Computed values

With r²SCAN+U, we obtain for Na2Li2MoO4 (P-1, No. 2) an electron DOS mass mde of 8.6 m_e, a NC (300 K) of 6.3e+20 cm^-3, an energy distance to the next-lowest conduction band with the same spin orientation of 0.70 eV, an effective hole mass of 7.3 m_e, a m*_DOS,h of 13 m_e and an effective valence band density of states (300 K) of 1.2e+21 cm^-3.

Calculations on SnBSe3 (P1, No. 1) with r²SCAN+rVV10 yield an electron DOS mass mde of 1.7 m_e, a NC (300 K) of 5.7e+19 cm^-3, a ΔE to next CB of 1.11 eV, an effective hole mass of 0.61 m_e, a m*_DOS,h of 1.4 m_e and an effective valence band density of states (300 K) of 4.1e+19 cm^-3.

With r²SCAN+U, we obtain for LiScVCl6 (P-31c, No. 163) an electron DOS mass mde of 11 m_e, a NC (300 K) of 9e+20 cm^-3, an energy distance to the next-lowest conduction band with the same spin orientation of 0.00 eV, an energy separation to the opposite-spin conduction band minimum of 0.07 eV, an effective hole mass of 16 m_e and a m*_DOS,h of 17 m_e.

Calculations on In2SnSe4 (P-42m, No. 111) with r²SCAN+rVV10 yield an electron DOS mass mde of 0.64 m_e, a NC (300 K) of 1.3e+19 cm^-3, a ΔE to next CB of 0.00 eV, an effective hole mass of 0.72 m_e, a m*_DOS,h of 2.5 m_e and an effective valence band density of states (300 K) of 1e+20 cm^-3.

Calculations on BaAl2As2 (P21/c, No. 14) with r²SCAN+rVV10 yield an electron DOS mass mde of 1.0 m_e, a NC (300 K) of 2.6e+19 cm^-3, a ΔE to next CB of 0.04 eV, an effective hole mass of 0.75 m_e, a m*_DOS,h of 1.7 m_e and an effective valence band density of states (300 K) of 5.6e+19 cm^-3.

Calculations on Rb2NbI4Cl2 (C2/m) with r²SCAN+rVV10 yield an electron DOS mass mde of 3.9 m_e, a NC (300 K) of 2e+20 cm^-3, an energy distance to the next-lowest conduction band with the same spin orientation of 0.07 eV, an effective hole mass of 6.7 m_e, a m*_DOS,h of 8.6 m_e and an effective valence band density of states (300 K) of 6.4e+20 cm^-3.

Calculations on Zr15VO32 (P1, No. 1) with r²SCAN+U yield an electron DOS mass mde of 9.7 m_e, a NC (300 K) of 7.6e+20 cm^-3, an energy distance to the next-lowest conduction band with the same spin orientation of 0.08 eV, an energy separation to the opposite-spin conduction band minimum of 0.72 eV, a m*_DOS,h of 10 m_e and an effective valence band density of states (300 K) of 8.3e+20 cm^-3.

With r²SCAN, we obtain for RbAgYF5 (C2/c) an electron DOS mass mde of 0.64 m_e, a NC (300 K) of 1.3e+19 cm^-3, a ΔE to next CB of 1.62 eV, an effective hole mass of 17 m_e, a m*_DOS,h of 14 m_e and an effective valence band density of states (300 K) of 1.3e+21 cm^-3.

Calculations on La5AgTe8 (I-4, No. 82) with r²SCAN+rVV10 yield an electron DOS mass mde of 0.65 m_e, a NC (300 K) of 1.3e+19 cm^-3, a ΔE to next CB of 0.15 eV, an effective hole mass of 1.3 m_e, a m*_DOS,h of 4.6 m_e and an effective valence band density of states (300 K) of 2.5e+20 cm^-3.

Calculations on Tl4BiPa3O12 (Im-3m, No. 229) with r²SCAN yield an electron DOS mass mde of 0.89 m_e, a NC (300 K) of 2.1e+19 cm^-3, a ΔE to next CB of 1.46 eV, an effective hole mass of 0.73 m_e, a m*_DOS,h of 1.8 m_e and an effective valence band density of states (300 K) of 6.2e+19 cm^-3.

With r²SCAN+U, we obtain for CaSnVO5 (C2/c, No. 15) an electron DOS mass mde of 6.7 m_e, a NC (300 K) of 4.4e+20 cm^-3, an energy distance to the next-lowest conduction band with the same spin orientation of 0.71 eV, an effective hole mass of 7.0 m_e, a m*_DOS,h of 9.0 m_e and an effective valence band density of states (300 K) of 6.7e+20 cm^-3.

With r²SCAN+rVV10, we obtain for CsKHgS2 (Cmme, No. 67) an electron DOS mass mde of 0.46 m_e, a NC (300 K) of 7.9e+18 cm^-3, a ΔE to next CB of 0.32 eV, an effective hole mass of 3.5 m_e, a m*_DOS,h of 7.1 m_e and an effective valence band density of states (300 K) of 4.7e+20 cm^-3.

Calculations on K2UO3S (Immm, No. 71) with r²SCAN yield an electron DOS mass mde of 28 m_e, a NC (300 K) of 3.8e+21 cm^-3, a ΔE to next CB of 0.02 eV, an effective hole mass of 4.9 m_e, a m*_DOS,h of 11 m_e and an effective valence band density of states (300 K) of 9e+20 cm^-3.

Calculations on Li7Ca2CuN4 (Imm2, No. 44) with r²SCAN yield an electron DOS mass mde of 0.84 m_e, a NC (300 K) of 1.9e+19 cm^-3, a ΔE to next CB of 0.48 eV, an effective hole mass of 1.5 m_e, a m*_DOS,h of 3.0 m_e and an effective valence band density of states (300 K) of 1.3e+20 cm^-3.

Calculations on Bi2CdO6 (P321, No. 150) with r²SCAN yield an electron DOS mass mde of 0.16 m_e, a NC (300 K) of 1.6e+18 cm^-3, a ΔE to next CB of 2.59 eV, an effective hole mass of 6.5 m_e, a m*_DOS,h of 10 m_e and an effective valence band density of states (300 K) of 7.9e+20 cm^-3.

With r²SCAN+U, we obtain for MnSnF6 (R-3) an electron DOS mass mde of 0.62 m_e, a NC (300 K) of 1.2e+19 cm^-3, an energy distance to the next-lowest conduction band with the same spin orientation of 1.43 eV, an effective hole mass of 3.7 m_e, a m*_DOS,h of 5.6 m_e and an effective valence band density of states (300 K) of 3.3e+20 cm^-3.

With r²SCAN+rVV10, we obtain for FrK3H4 (I4/mmm, No. 139) an electron DOS mass mde of 0.87 m_e, a NC (300 K) of 2e+19 cm^-3, a ΔE to next CB of 0.43 eV, an effective hole mass of 0.99 m_e, a m*_DOS,h of 1.6 m_e and an effective valence band density of states (300 K) of 4.9e+19 cm^-3.

Calculations on GdYAg2Se4 (Cmm2) with r²SCAN yield an electron DOS mass mde of 0.39 m_e, a NC (300 K) of 6.1e+18 cm^-3, an energy distance to the next-lowest conduction band with the same spin orientation of 0.25 eV, an effective hole mass of 0.60 m_e, a m*_DOS,h of 0.58 m_e and an effective valence band density of states (300 K) of 1.1e+19 cm^-3.

With r²SCAN, we obtain for YAuSe2 (Pc, No. 7) an electron DOS mass mde of 0.93 m_e, a NC (300 K) of 2.2e+19 cm^-3, a ΔE to next CB of 0.64 eV, an effective hole mass of 0.53 m_e, a m*_DOS,h of 3.1 m_e and an effective valence band density of states (300 K) of 1.4e+20 cm^-3.

With r²SCAN, we obtain for Ce(SH)2Cl (P21/m, No. 11) an electron DOS mass mde of 43 m_e, a NC (300 K) of 7e+21 cm^-3, an energy distance to the next-lowest conduction band with the same spin orientation of 0.00 eV, a m*_DOS,h of 39 m_e, an effective valence band density of states (300 K) of 6.2e+21 cm^-3 and a splitting between the top valence band and the next same-spin band of 0.00 eV.

Calculations on MgTiSiO5 (P1, No. 1) with r²SCAN yield an electron DOS mass mde of 7.4 m_e, a NC (300 K) of 5.1e+20 cm^-3, a ΔE to next CB of 0.11 eV, an effective hole mass of 3.1 m_e, a m*_DOS,h of 7.1 m_e and an effective valence band density of states (300 K) of 4.7e+20 cm^-3.

Calculations on Li(NH3)2Br (C2/c, No. 15) with r²SCAN+rVV10 yield an electron DOS mass mde of 0.47 m_e, a NC (300 K) of 8e+18 cm^-3, a ΔE to next CB of 2.54 eV, an effective hole mass of 8.3 m_e, a m*_DOS,h of 10 m_e and an effective valence band density of states (300 K) of 7.9e+20 cm^-3.

Calculations on AgCO3 (C2/c, No. 15) with r²SCAN yield an electron DOS mass mde of 19 m_e, a NC (300 K) of 2e+21 cm^-3, an energy distance to the next-lowest conduction band with the same spin orientation of 0.00 eV, an effective hole mass of 1.6 m_e, a m*_DOS,h of 5.4 m_e and an effective valence band density of states (300 K) of 3.2e+20 cm^-3.

Calculations on CaHgGa2Br8 (R-3, No. 148) with r²SCAN+rVV10 yield an electron DOS mass mde of 4.6 m_e, a NC (300 K) of 2.5e+20 cm^-3, a ΔE to next CB of 0.01 eV, an effective hole mass of 7.9 m_e, a m*_DOS,h of 14 m_e and an effective valence band density of states (300 K) of 1.3e+21 cm^-3.

Calculations on NaRu(CO3)2 (R-3, No. 148) with r²SCAN yield an electron DOS mass mde of 13 m_e, a NC (300 K) of 1.2e+21 cm^-3, an energy distance to the next-lowest conduction band with the same spin orientation of 1.53 eV, an effective hole mass of 25 m_e, a m*_DOS,h of 22 m_e and an effective valence band density of states (300 K) of 2.6e+21 cm^-3.

With r²SCAN+rVV10, we obtain for KSr2SbBr8 (P2/m, No. 10) an electron DOS mass mde of 2.3 m_e, a NC (300 K) of 8.7e+19 cm^-3, a ΔE to next CB of 0.51 eV, an effective hole mass of 1.6 m_e, a m*_DOS,h of 1.9 m_e and an effective valence band density of states (300 K) of 6.3e+19 cm^-3.

With r²SCAN, we obtain for Rb2BiMoO4(PO4) (Ibca, No. 73) an electron DOS mass mde of 3.9 m_e, a NC (300 K) of 1.9e+20 cm^-3, a ΔE to next CB of 0.00 eV, an effective hole mass of 2.3 m_e, a m*_DOS,h of 8.0 m_e and an effective valence band density of states (300 K) of 5.7e+20 cm^-3.

With r²SCAN, we obtain for La2ZnTi3O10 (I-4m2, No. 119) an electron DOS mass mde of 1.2 m_e, a NC (300 K) of 3.4e+19 cm^-3, a ΔE to next CB of 0.20 eV, an effective hole mass of 2.5 m_e, a m*_DOS,h of 4.4 m_e and an effective valence band density of states (300 K) of 2.3e+20 cm^-3.

With r²SCAN, we obtain for KLaF4 (potassium lanthanum fluoride) (Pnma, No. 62) an electron DOS mass mde of 34 m_e, a NC (300 K) of 5.1e+21 cm^-3, a ΔE to next CB of 0.00 eV, an effective hole mass of 18 m_e, a m*_DOS,h of 19 m_e and an effective valence band density of states (300 K) of 2.1e+21 cm^-3.

With r²SCAN, we obtain for CsMoO2(NO3)3 (C2, No. 5) an electron DOS mass mde of 12 m_e, a NC (300 K) of 1e+21 cm^-3, a ΔE to next CB of 0.01 eV, a m*_DOS,h of 21 m_e, an effective valence band density of states (300 K) of 2.4e+21 cm^-3 and a valence-band separation Ev1 − Ev2 of 0.00 eV.

With r²SCAN+rVV10, we obtain for Rb2SnBr6 (I4/m) an electron DOS mass mde of 0.36 m_e, a NC (300 K) of 5.4e+18 cm^-3, a ΔE to next CB of 3.70 eV, an effective hole mass of 1.6 m_e, a m*_DOS,h of 5.9 m_e and an effective valence band density of states (300 K) of 3.6e+20 cm^-3.

Calculations on Fr2RbYCl6 (Fm-3m, No. 225) with r²SCAN+rVV10 yield an electron DOS mass mde of 0.40 m_e, a NC (300 K) of 6.3e+18 cm^-3, a ΔE to next CB of 0.22 eV, an effective hole mass of 3.8 m_e, a m*_DOS,h of 12 m_e and an effective valence band density of states (300 K) of 1.1e+21 cm^-3.